RuAg in #123 / DFT (PBEsol) / DOS within ~0.2 eV of EF 1.366 states/eV per atom / average Fermi velocity 3.763 10⁵ m/s / isotropic shear modulus μ (Hill approximation) 62.02 GPa / aggregate Young's modulus Y (VRH) 169.1 GPa / single-crystal elastic constant C11 318.4 GPa / single-crystal elastic constant C12 197.7 GPa
AuIn2SnBi in P3m1 / r2SCAN meta-GGA / DOS within ~0.2 eV of EF 0.461 states/eV per atom